First-principles data

the reaction Ta(CH3)3Cl2* → Ta(CH2)(CH3)2Cl2* + H* on Si-terminated TaSi2(10-12) precovered with 7.9 Cl per nm² (1.53 nm² cell) was studied in optB88-vdW//rev-vdW-DF2 (remark: the same calculation in rev-vdW-DF2 missed its lab check on clean surfaces' barriers; the surface itself rearranges; counts from the reactant's rearranged layer; the top may be too high, as its layer is in a higher form than the reactant's; may include a further rebuilding of the surface), where its energy of the transition state relative to the gas-phase reactant equals 1.78 eV. Within RPBE//rev-vdW-DF2, the reaction Cu(hfac)2* → Cu(hfac)* + hfac* on Al-terminated θ-CuAl2(001) precovered with 10.9 H per nm² (1.83 nm² cell, hfac: hexafluoroacetylacetonate) (remark: the saddle has no imaginary mode on a rigid slab; the surface itself rearranges; the layer rearranges into a higher form than its reference, and a lower one may exist) is found to have an energy of the transition state relative to the gas-phase reactant of -0.94 eV and an energy of the transition state less that on the clean surface, both relative to the gas of 2.05 eV.